First-principles data

At the DFT (r2SCAN) level, a dilute P impurity in α-CW (remark: it replaces C; with a chemical potential of -0.35 eV for the replaced atom) shows a solution energy E_sol (elemental solute reference) of 0.64 eV.
According to DFT (r2SCAN), a dilute Mn impurity in CuPZr4 (P4/mcc, no. 124) (remark: it replaces P; with a chemical potential of -3.6 eV for the replaced atom) has a solution energy E_sol (elemental solute reference) of -0.62 eV.